We ran HSE06 hybrid DFT on Br4 Na2 Pt1 (P4/mmm, No. 123) and found that its computed least direct gap is 2.47 eV.